Q: What does HSE06 on r2SCAN+rVV10 geometries give for a 5-layer stack of WSe2 in AbA BaB CbC BaB AbA stacking (sites lettered from the bottom, anions in capitals) (remark: not checked against measurements)?
A: The vacuum-aligned VBM at Γ (upper-side vacuum) is -5.258 eV, the proportion of the valence-band-edge state localised in layer 1 from the bottom is 6 %, the proportion of the valence-band-edge state localised in layer 2 from the bottom is 27 %, the proportion of the valence-band-edge state localised in layer 3 from the bottom is 34 %, the proportion of the valence-band-edge state localised in layer 4 from the bottom is 27 % and the proportion of the valence-band-edge state localised in layer 5 from the bottom is 6 %.

Q: What does LAK on r2SCAN geometries give for an O atom (bonded to 1 In, 1 Ga and 2 Zn; 3.48 Å from the defect) at interstitial H (charge -1; as a hydroxyl; nearest metals Ga at 2.3 Å, Ga at 2.6 Å, In at 2.9 Å, Ga at 2.9 Å and Zn at 3.0 Å) in amorphous InGaZnO<sub>4</sub> generated with a cooling rate of 270 K/ps (remark: such values missed their lab check; a learned potential made the glass; metals trap two of the electrons, and in HSE06 such forms are almost never as stable as charge +1; includes a lasting rearrangement of the glass)?
A: The ¹⁷O quadrupole coupling constant (C_Q) is 2.36 MHz.

Task: estimate the optB86b-vdW result for a bilayer of MoSSe (S-Mo-Se from the bottom) on WSe2 sliding from AbA BcB to AbA CaC stacking (sites lettered from the bottom, anions in capitals, strained to a common lattice) (remark: not checked against measurements).
Answer: lattice const. 3.260 Å, change in the electrostatic potential discontinuity, top-side minus bottom-side vacuum 126.0 mV and 2D ferroelectric polarization (half the magnitude of the out-of-plane dipole change per area on switching) 0.558 pC/m

Task: estimate the LAK on r2SCAN geometries result for an O atom (bonded to 3 In; 3.48 Å from the defect) at an O vacancy (charge 0; the missing O was bonded to 2 In, 1 Ga and 1 Zn; nearest metals Ga at 1.7 Å, In at 2.0 Å, In at 2.2 Å, Zn at 2.2 Å and Zn at 3.1 Å) in amorphous phase of In-Ga-Zn-O with 2:1:1 cation stoichiometry (remark: such values missed their lab check; a learned potential made the glass; it may ionize in a larger cell).
Answer: ¹⁷O quadrupole coupling constant (C_Q) 3.65 MHz